Task: estimate the r2SCAN+rVV10 result for orthorhombic La₅In₂Te₂ in No. 64.
Answer: B0 49 GPa

Q: What does r²SCAN give for orthorhombic La₃AlO₆ in No. 36?
A: The mean atomic volume is 15.6 A^3/atom.

Task: estimate the r²SCAN result for orthorhombic lithium selenoindate in No. 33.
Answer: highest principal lattice thermal conductivity (LTC) at 300 K from an r2SCAN phonon BTE calculation 6.19 W/(m·K)

Task: estimate the r2SCAN+U result for triclinic NiV₂O₄(SO₃)₂ in No. 2.
Answer: magnetic moment per atom 0.00 Bohr magnetons per atom

Q: What does r2SCAN+rVV10 give for monoclinic PS₂ in No. 4?
A: The B0 is 15 GPa.

Q: What does HSE06 give for Zn2GeSiN4 in Pmn21?
A: The HSE06 BTE lattice thermal conductivity κL in the best-conducting direction at 300 K is 63.60 W/(m·K).

Task: estimate the r²SCAN result for the (114) surface of tetragonal Ca₂ScPt₇P₃ in No. 119.
Answer: vacuum work function 4.46 eV

Q: What does Boltzmann equation in r2SCAN, with N's mass set to 28 give for Zr3WN6 in Cmc21 (temperature: 300, mass of: N, mass: 28.0)?
A: The wave-like tunneling fraction of the lattice thermal conductivity at 300 K from the Boltzmann transport equation in r2SCAN with the mass of one element altered is 9.00 %, the relative weight of four-phonon processes in the scattering of heat-conducting phonons at 300 K after changing the mass of one atomic species (r2SCAN Boltzmann transport) is 3.0 %, the phonon MFP at 50% κL accumulation at 300 K from the r2SCAN BTE with the atomic mass of one element modified is 31.1 nm, the r2SCAN phonon thermal conductivity in the a direction at 300 K from Boltzmann transport theory with one element's mass artificially altered is 5.32 W/(m·K), the r2SCAN lattice thermal conductivity κ_lat in the b direction at 300 K from the Boltzmann transport equation with one element's mass altered is 3.56 W/(m·K) and the phonon thermal conductivity in the c direction at 300 K from the BTE with r2SCAN force constants and one element assigned a different mass is 5.78 W/(m·K).